First-principles data

crystal; space group; case; functional; mean outward shift of the defect site's first shell of neighbours [Å]; largest shift of a host atom [Å]
Ni2 Si2 Sm1; I4/mmm; neutral silicon on the nickel site, 25-atom cell; DFT-PBEsol; 0.121; 0.122